First-principles data

| formula | symmetry | functional | remark | highest-frequency Γ mode without LO–TO splitting [cm^-1] |
|---|---|---|---|---|
| tetragonal CoIn2 | I4/mcm | HSE06 | doubtful; without LO-TO splitting | 237 |